| compound | space group | theory | plasma frequency [eV] | rms Fermi velocity [×10⁵ m/s] | resistivity times mean free path [×10⁻¹⁶ Ω m²] | lowest plasma frequency [eV] | highest plasma frequency [eV] | resistivity times mean free path along best axis [×10⁻¹⁶ Ω m²] |
|---|---|---|---|---|---|---|---|---|
| Ti4WZn3 | P4/mmm | r2SCAN meta-GGA | 2.91 | 3.00 | 18.6 | 2.10 | 3.24 | 15.3 |
| monoclinic Ba3Ag3Sn | C2/m, monoclinic | r2SCAN meta-GGA | 1.93 | 3.26 | 46.3 | 1.09 | 2.44 | 30.1 |
| orthorhombic Ti3Au2Al3 | Pmmm, orthorhombic | r2SCAN meta-GGA | 2.63 | 3.22 | 26.2 | 2.19 | 3.22 | 17.7 |
| hexagonal Mg2SbN | P6_3/mmc, hexagonal | r2SCAN meta-GGA | 6.49 | 16.9 | 19.7 | 0.11 | 7.95 | 13.2 |